When ScIr2Al3 (space group P6/mmm) is calculated with DFT-r2SCAN, the volume is 16.2 A^3/atom.
We ran DFT-r2SCAN on RuRh2 (space group P-3m1) and found that its volume is 13.7 A^3/atom.
When trigonal PbSn2S3 (space group P-3m1, no. 164) is calculated with DFT-PBEsol (remark: without LO-TO splitting), the highest optical phonon frequency at Γ is 233 cm⁻¹.
We ran DFT-PBEsol on rhombohedral Ti2Pt2GeSi (space group R3m, no. 160) and found that its ΘD (elastic) is 348.1 K.
When cubic LiNbRhTl (space group F-43m, no. 216) is calculated with DFT-r2SCAN, the crystal density is 10.52 g/cc, the mean nearest-neighbour distance is 2.753 Å, the lattice parameter a is 6.358 Å and the ⟨dNN⟩ (Tl site, 8-fold coordination) is 2.753 Å.
When 3R-MoSSe (-0.75% isotropic strain within the (0001) plane) is calculated with PET-OMat-S+D3(BJ) (machine-learned potential), the energy relative to the unstrained structure is 1.695 meV per atom and the mean in-plane normal stress in the tension-positive convention is -1.898 GPa.
We ran DFT-HSE06 on tetragonal Cu5SbTe2 (space group I4/mmm, no. 139) (remark: doubtful: it includes the strain energy of another functional's geometry) and found that its heat of formation is -0.08 eV per atom.
When monoclinic ordered CdS0.8Se0.2 (space group Cm, no. 8) (+4.5% strain along [010], no Poisson relaxation) is calculated with DFT-HSE06, the calculated Eg is 1.77 eV.
We ran vdW-DF2 on monoclinic Hg3As2I2 (space group C2/m, no. 12) (at 1 gigapascals) and found that its lowest ω_opt(Γ) (< 0 if imaginary) is 20.83 cm⁻¹.
When orthorhombic ordered Si0.5Sn0.5 (space group Pmma, no. 51) (+3.6% isotropic strain within the (001) plane) is calculated with DFT-r2SCAN, the energy relative to the unstrained structure is 22.09 meV per atom and the mean in-plane normal stress in the tension-positive convention is 3.485 GPa.
We ran PBEsol+U on orthorhombic CdHg2ZnS4 (space group Amm2, no. 38) and found that its calculated Eg is 0.29 eV.
When orthorhombic KRbAg2O4 (space group Amm2, no. 38) (at 2.5 gigapascals) is calculated with DFT-r2SCAN, the lowest ω_opt(Γ) (< 0 if imaginary) is 40.61 cm⁻¹, the mean electronic dielectric constant ε∞ is 4.193 and the long-wavelength refractive index n∞ averaged over polarisation directions is 2.048.